First-principles data

ordered InP0.25As0.5Sb0.25 (space group P-42m, no. 111) was studied in PBEsol+D3(BJ), where its calculated E_g equals 0.00 eV.
In5GaP5As (space group P3m1) (+1% biaxial strain in the (11-20) plane) was studied in r²SCAN+SOC, where its calculated E_g equals 0.36 eV.